First-principles data

formula  system  theory  remark  c-axis longitudinal speed of sound under open-circuit conditions [km/s]
wurtzite Al0.75Sc0.25N with La on 16.7% of the cation sites  (0001) film at -3% biaxial strain, one quasi-random Al28Sc12La8N48 cell  r²SCAN+rVV10  not checked against measurements  7.99